DFT results

Task: estimate the GGA-PBE result for rhombohedral Sb (R-3m) (-1% uniaxial strain along [11-20]).
Answer: energy relative to the unstrained structure 0.644 meV per atom and uniaxial tensile stress (negative in compression) -0.606 GPa

Task: estimate the GGA-PBE result for AuCu9Ga2 (P3m1) (+0.8% biaxial strain in the (0001) plane).
Answer: energy relative to the unstrained structure 0.807 meV per atom and average in-plane stress (tensile positive) 1.434 GPa

Q: What does AM05 give for GeS (R3m, No. 160) (+1.5% biaxial strain in the (0001) plane, other dimensions held)?
A: The energy relative to the unstrained structure is 4.227 meV per atom and the average in-plane stress (tensile positive) is 2.091 GPa.

Q: What does PET-OMat-S (machine-learned potential) give for Pd3Ni4Ge4Si (I4mm, No. 107) (+1% biaxial strain in the (001) plane)?
A: The energy relative to the unstrained structure is 1.582 meV per atom and the average in-plane stress (tensile positive) is 1.773 GPa.

Q: What does GGA-PBE give for InGaO3 (Cm, No. 8) (+1.5% shear strain between [010] and [100])?
A: The energy relative to the unstrained structure is 0.257 meV per atom and the τ_shear is 0.480 GPa.

Q: What does PBEsol+D3(BJ) give for Ga6P5As (Pmm2) (+1.6% biaxial strain in the (100) plane)?
A: The energy relative to the unstrained structure is 5.749 meV per atom and the average in-plane stress (tensile positive) is 2.841 GPa.

Task: estimate the GGA-PBEsol result for Zr3Nb2O10 (C2/m, No. 12) (-2.4% uniaxial strain along [100], other dimensions held).
Answer: energy relative to the unstrained structure 6.936 meV per atom and uniaxial tensile stress (negative in compression) -8.983 GPa

Q: What does PET-OMat-S (machine-learned potential) give for D019 Fe3Sn (+1% biaxial strain in the (0001) plane, other dimensions held)?
A: The energy relative to the unstrained structure is 2.295 meV per atom and the average in-plane stress (tensile positive) is 2.470 GPa.